NbW$_{4}$GeSi$_{9}$ (space group I4mm, tetragonal) was studied in DFT-PBE, where its formation energy equals -0.32 eV/atom.
PbRu3O8 (space group Cmmm) was studied in DFT-PBEsol, where its formation energy equals -1.00 eV/atom.
Within DFT-PBE, NbAs (niobium arsenide) (space group P$\bar{6}$m2, hexagonal) is found to have a formation energy of -0.67 eV/atom.
Within SCAN, InGa5P6 (space group P3m1) (remark: doubtful: it includes the strain energy of another functional's geometry) is found to have a formation energy of -0.41 eV/atom.
InPS4 (space group I-4) was studied in TPSS, where its formation energy equals -0.37 eV/atom.
SnAs$_{2}$Te$_{4}$ (space group I$\bar{4}$m2, tetragonal) was studied in DFT (LDA) (remark: doubtful: it includes the strain energy of another functional's geometry), where its formation energy equals 0.06 eV/atom.
Within RPBE, Hf4NbN5 (space group I4/mmm) (remark: doubtful: it includes the strain energy of another functional's geometry) is found to have a formation energy of -1.38 eV/atom.
Within DFT (LDA), W3MoO12 (space group I4mm) is found to have a formation energy of -2.43 eV/atom.
Within DFT-PBEsol, Zr$_{10}$Al$_{7}$ (space group P$\bar{3}$1m, trigonal) is found to have a formation energy of -0.36 eV/atom.
CdZnSiTe4 (space group Aem2) was studied in DFT-PBEsol, where its formation energy equals -0.21 eV/atom.
Within DFT-PBE, MnFe2 (space group P-3m1) is found to have a formation energy of 0.12 eV/atom.
HfNbTi$_{2}$O$_{8}$ (space group P2, monoclinic) was studied in DFT-PBEsol, where its formation energy equals -3.14 eV/atom.
Within vdW-DF, Sr$_{2}$ZrSnO$_{6}$ (space group I4/m, tetragonal) is found to have a formation energy of -2.99 eV/atom.
As measured, GaSb (F-43m) has a formation enthalpy of -41.8 kJ/mol, or -0.217 eV/atom (298 K). Within DFT-PBEsol, GaSb (gallium antimonide) (space group P4/mmm, tetragonal) is found to have a formation energy of 0.14 eV/atom.
FePtNi$_{2}$ (space group Pmm2, orthorhombic) was studied in vdW-DF, where its formation energy equals -0.15 eV/atom.
Ga$_{4}$PAs$_{2}$Sb (space group Pmm2, orthorhombic) was studied in DFT-PBEsol, where its formation energy equals -0.25 eV/atom.
Within MACE-MPA-0 (machine-learned potential), BGaAlP$_{3}$ (space group Imm2, orthorhombic) is found to have a formation energy of -0.27 eV/atom.
TaSi5C6 (space group R3) was studied in PET-OMAD-S (machine-learned potential), where its formation energy equals -0.07 eV/atom.
PbSi7C8 (space group Pm) was studied in DFT-r2SCAN, where its formation energy equals -0.03 eV/atom.
Within vdW-DF-cx, TaSiC$_{2}$ (space group R3m, rhombohedral) is found to have a formation energy of 0.06 eV/atom.
When CdBr2 (R-3m) is measured, the formation enthalpy is -316.2 kJ/mol (C19, 298.15 K). CdCl2-type cadmium bromide was studied in PBE+D3, where its formation energy equals -1.06 eV/atom.
Within DFT-PBE, BaCaHf2O6 (space group P4/mmm) is found to have a formation energy of -3.38 eV/atom.
Within PBE+D3(BJ), InB$_{3}$N$_{3}$As (space group P3m1, trigonal) (remark: doubtful: it includes the strain energy of another functional's geometry) is found to have a formation energy of -0.04 eV/atom.
Fe3SnGe (space group R3m) was studied in DFT-r2SCAN (remark: doubtful: it includes the strain energy of another functional's geometry), where its formation energy equals 0.04 eV/atom.
As measured, RuSi2 (phase not stated) has a formation enthalpy of -16 kcal/mol (298 K). RuSi$_{2}$ (space group P6/mmm, hexagonal) was studied in PET-OMat-S (machine-learned potential), where its formation energy equals 0.26 eV/atom.
ZnSnO$_{2}$ (space group P4mm, tetragonal) was studied in DFT (LDA), where its formation energy equals -1.45 eV/atom.
Within MACE-MPA-0 (machine-learned potential), ZnAuAlO$_{4}$ (space group R3m, rhombohedral) is found to have a formation energy of -1.47 eV/atom.
Within revTPSS, NbMoO$_{5}$ (space group I4mm, tetragonal) (remark: doubtful: it includes the strain energy of another functional's geometry) is found to have a formation energy of -2.05 eV/atom.
As measured, NiTe (P63/mmc) has a formation enthalpy of -37.6 kJ/mol (NiAs type, 298 K). NiAs-type NiTe (space group P63/mmc) was studied in DFT-PBEsol, where its formation energy equals -0.24 eV/atom.
In experiments on VB2 (P6/mmm), the formation enthalpy is -203.67 kJ/mol (298 K). AlB2-type VB2 (space group P6/mmm) was studied in PET-MAD-S 1.6 (machine-learned potential), where its formation energy equals -0.80 eV/atom.
Within DFT (LDA), SnPt$_{2}$MoS$_{8}$ (space group Cm, monoclinic) (remark: doubtful: it includes the strain energy of another functional's geometry) is found to have a formation energy of -0.47 eV/atom.
Within MACE-MPA-0 (machine-learned potential), SnSSe (space group R3m) (remark: doubtful: it includes the strain energy of another functional's geometry) is found to have a formation energy of -0.06 eV/atom.